Relaxed structures from a DFT study of Zn2SnO4 (P4122) with W on 3.12% of the Zn sites (7.7×10²⁰ cm⁻³); periodic array of neutral dopants, site beside 6 O, at the undoped r2SCAN lattice

They can include metastable forms, forms that only their symmetry keeps from distorting, and reference structures, such as a clean host or a free molecule. Many lattices were held, and may come from another functional.

A doped cell (64 O, 16 Sn, 1 W and 31 Zn atoms, net moment 3 μB), relaxed in r2SCAN on the undoped crystal's lattice:
112
Lattice="6.133 6.133 8.6148 6.133 -6.133 -8.6148 -6.133 6.133 -8.6148" pbc="T T T"
Zn 1.59 1.557 -13.979
O 1.566 -0.058 -12.87
O 2.931 -1.58 -10.849
Zn 1.38 0.002 -10.769
Sn 1.43 3.064 -10.768
O 0.058 1.562 -10.71
O 2.926 1.574 -10.689
Zn 4.576 -1.533 -9.712
Zn -1.547 4.551 -9.7
Zn 4.571 4.551 -9.712
O 1.565 0.057 -8.673
O 1.576 2.922 -8.697
O 4.57 0.05 -8.557
Zn 0 1.377 -8.615
Sn 3.067 1.428 -8.619
O -1.541 6.163 -8.56
O 4.554 -3.234 -8.524
O -1.576 2.922 -8.533
O 4.558 2.929 -8.538
Zn 1.547 4.551 -7.53
O 6.059 -4.571 -6.497
Zn 4.757 0.005 -6.462
O -0.058 1.562 -6.519
O 3.214 1.576 -6.548
O 6.08 1.565 -6.521
Sn -1.43 3.064 -6.461
Sn 4.708 3.067 -6.467
Zn -1.372 6.129 -6.451
Sn 4.656 -3.054 -6.413
O 3.188 -1.572 -6.375
O 6.062 -1.583 -6.411
O -2.924 4.56 -6.38
O -0.058 4.566 -6.397
O 3.21 4.567 -6.388
O 6.066 4.588 -6.419
Zn 4.708 6.122 -6.426
Zn 1.561 1.555 -5.409
Zn 7.692 1.558 -5.386
Zn 1.533 7.693 -5.36
O 4.544 -2.925 -4.363
O 4.571 -0.059 -4.371
O -1.572 3.205 -4.386
O 4.564 3.215 -4.397
O -1.563 6.076 -4.359
O 4.572 6.085 -4.355
Sn 3.06 -1.42 -4.299
Zn 6.135 -1.376 -4.307
Sn 9.197 -1.431 -4.308
O 7.696 -0.057 -4.256
O 1.561 -0.048 -4.259
O 1.589 3.208 -4.252
Sn -3.064 4.702 -4.307
Sn 3.073 4.713 -4.316
Zn -0.002 4.757 -4.308
Zn 6.138 4.756 -4.311
O 7.705 -2.928 -4.229
O 7.709 3.207 -4.23
O 1.562 6.074 -4.244
Zn 4.6 1.56 -3.255
Zn -1.559 7.691 -3.228
Zn 4.572 7.688 -3.206
O 2.923 -1.566 -2.227
O 6.191 -1.567 -2.218
O 9.057 -1.573 -2.235
Zn 1.425 -0.011 -2.189
Zn 7.505 -0.004 -2.164
Sn 1.477 3.079 -2.202
Sn 7.561 3.069 -2.16
O 0.071 4.55 -2.203
O 2.945 4.561 -2.24
O 6.195 4.572 -2.216
Zn 1.376 6.138 -2.152
O 0.074 1.562 -2.118
O 2.939 1.566 -2.085
O 6.191 1.563 -2.096
O 9.057 1.575 -2.057
O 0.053 7.698 -2.094
O 2.919 7.709 -2.067
Sn 1.425 9.2 -2.147
Zn 4.594 4.59 -1.078
O 7.674 0.03 -0.055
O 1.579 2.899 -0.091
O 7.693 2.936 -0.079
O 1.563 6.183 -0.058
O 1.575 9.062 -0.077
O 1.581 0.075 -0.046
O 10.685 0.075 0.046
Sn 3.139 1.423 -0.019
Zn 6.133 1.374 0
Sn 9.127 1.423 0.019
W 0 1.453 0
Zn 0 7.51 0
Sn 3.066 7.561 0.004
O 4.573 2.936 0.079
O 4.568 6.19 0.058
Zn 1.557 4.6 1.097
Zn 7.672 4.59 1.078
Zn 1.562 10.684 1.097
O 3.209 1.575 2.057
O 6.075 1.563 2.096
O 9.327 1.566 2.085
O 3.207 7.707 2.074
Sn 4.705 3.069 2.16
O 3.202 4.553 2.234
O 6.071 4.572 2.216
Zn 4.753 6.135 2.154
O 4.556 3.207 4.23
Zn 6.128 4.756 4.311
O 4.567 6.075 4.255
O 7.702 3.215 4.397
Zn 4.543 7.69 5.364
O 6.2 4.588 6.419

A doped cell (64 O, 16 Sn, 1 W and 31 Zn atoms), relaxed in r2SCAN on the undoped crystal's lattice:
112
Lattice="6.133 6.133 8.6148 6.133 -6.133 -8.6148 -6.133 6.133 -8.6148" pbc="T T T"
Zn 1.601 1.555 -13.994
Sn 3.052 -1.425 -12.939
O 1.564 -0.036 -12.854
Zn -1.554 1.58 -11.816
O 2.943 -1.566 -10.859
Zn 1.399 0.005 -10.759
Sn 1.447 3.062 -10.76
O 0.067 1.568 -10.702
O 2.942 1.575 -10.666
Zn 4.625 4.329 -9.845
Zn 4.596 -1.49 -9.721
Zn -1.541 4.575 -9.684
O 1.557 0.046 -8.658
O 1.582 2.921 -8.688
W 5.853 -4.883 -8.621
Zn -0.008 1.379 -8.615
Sn 3.055 1.413 -8.585
Zn 6.128 1.376 -8.606
O 5.364 5.622 -8.583
O 4.912 -2.988 -8.472
O 4.569 0.064 -8.531
O -1.592 2.922 -8.541
O 4.557 2.874 -8.517
Zn 1.55 4.567 -7.539
O 6.089 -4.558 -6.561
O -0.07 1.571 -6.521
O 3.204 1.602 -6.521
O 6.078 1.587 -6.499
Sn -1.45 3.074 -6.477
Zn -1.383 6.132 -6.476
Sn 4.679 -3.016 -6.43
O 3.205 -1.535 -6.367
Zn 4.774 0.026 -6.431
Sn 4.709 3.091 -6.449
O -2.953 4.564 -6.398
O -0.066 4.568 -6.418
O 3.221 4.606 -6.381
O 6.091 -1.544 -6.322
O 6.068 4.589 -6.294
Zn 4.671 6.179 -6.332
Zn 1.548 1.56 -5.397
Zn 7.686 1.567 -5.363
Zn 1.565 7.695 -5.386
O 4.572 -2.908 -4.358
O -1.585 3.215 -4.409
O 4.522 3.207 -4.373
O -1.574 6.079 -4.382
Sn 3.07 -1.411 -4.295
Zn 6.13 -1.372 -4.271
O 7.698 -0.067 -4.257
O 4.566 -0.04 -4.336
Sn 3.051 4.693 -4.284
Zn -0.009 4.759 -4.33
Zn 6.13 4.752 -4.26
O 1.559 6.07 -4.253
O 4.556 6.074 -4.293
O 7.718 -2.945 -4.218
O 1.563 -0.037 -4.241
O 1.555 3.195 -4.221
O 7.692 3.227 -4.224
Zn 4.573 1.574 -3.216
Zn -1.563 7.68 -3.243
O 2.939 -1.577 -2.225
O 6.216 -1.561 -2.192
O 9.094 -1.596 -2.249
Zn 1.412 -0.024 -2.161
Zn 7.504 0.021 -2.172
O 8.979 1.562 -2.204
Sn 1.413 3.065 -2.159
O 2.91 4.539 -2.209
O 0.063 4.571 -2.248
O 6.205 4.574 -2.18
Zn 1.368 6.133 -2.155
Sn 1.455 9.179 -2.176
O -0.041 1.574 -2.059
O 2.892 1.576 -2.081
O 6.167 1.586 -2.065
Sn 7.574 3.068 -2.148
O 0.052 7.701 -2.106
O 2.923 7.69 -2.062
Zn 4.578 4.594 -1.078
O 7.734 0.03 -0.067
O 1.597 0.103 -0.057
Sn 9.3 1.352 -0.061
O 1.455 2.809 -0.077
O 7.828 2.894 -0.085
O 1.548 6.169 -0.051
O 1.555 9.064 -0.093
O 4.592 0.066 0.044
Sn 3.101 1.444 -0.015
Zn 6.19 1.367 0.017
Sn 3.043 7.559 0.013
O 4.546 2.946 0.073
O 4.556 6.199 0.054
Zn 1.501 4.545 1.082
Zn 7.707 4.544 1.063
Zn 1.475 10.72 1.076
O 3.214 1.577 2.055
O 6.083 1.567 2.083
Sn 4.704 3.066 2.145
Zn 4.75 6.13 2.135
O 3.192 7.71 2.075
O 9.36 1.62 2.158
O 3.188 4.537 2.211
O 6.081 4.563 2.185
O 4.551 3.197 4.21
O 4.569 6.062 4.22
Sn 3.06 4.693 4.282
Zn 6.15 4.749 4.26
O 7.74 3.207 4.376
Zn 4.489 7.689 5.316
O 6.233 4.544 6.299
